Calculated properties

| formula | symmetry | theory | magnetization M [μB per atom] |
|---|---|---|---|
| SrPd2Ge2 | I4/mmm, #139 | r²SCAN | 0.00 |
| CuNi3O6 | Cmmm, #65 | r²SCAN | 0.10 |
| cotunnite-type BaBrCl | - | r²SCAN+rVV10 | 0.00 |
| KZn(CO3)F | P-6c2, #188 | r²SCAN+rVV10 | 0.00 |
| Na2Sn2S3 | C2/m, #12 | r²SCAN+rVV10 | 0.00 |
| Lu2Cu(SO4)2(TeO3)2 | P-1 | r²SCAN+rVV10 | 0.00 |
| gamma-In2Se3 | - | r²SCAN+rVV10 | 0.00 |
| CaNi2Al | Pmma, #51 | r²SCAN+rVV10 | 0.00 |
| YAl3Ge3 | R-3 | r²SCAN | 0.00 |
| zinc-blende ZnSe | F-43m, #216 | r²SCAN+rVV10 | 0.00 |
| TiCoSi | Pnma, #62 | r²SCAN | 0.28 |
| SbAsS3 | Pnma, #62 | r²SCAN+rVV10 | 0.00 |